Li2RhGa in Fm-3m, cubic by r2SCAN meta-GGA -> density 6.20 g/cm³, energy above competing phases 212 meV/atom, cohesive energy 3.14 eV/atom, states at Fermi level 0.34 per eV per atom
Cu3BrCl2 in Cmc21, orthorhombic by r2SCAN+rVV10 -> calculated band gap 0.99 eV